First-principles data

At the r2SCAN+rVV10 level, monoclinic VSCl (C2/m, #12) shows an atomic volume of 18 Å³ per atom.
At the r²SCAN level, Ga6As3P2Sb (Cm) (+3% uniaxial strain along [001]) shows an atomic volume of 23 Å³ per atom.
According to DFT-LDA, CsCl-type iron monosilicide (uniaxial [001] strain of -0.5%) has an atomic volume of 10 Å³ per atom.
At the r2SCAN+rVV10 level, tetragonal Rh3P2 (P-4m2, #115) shows an atomic volume of 14 Å³ per atom.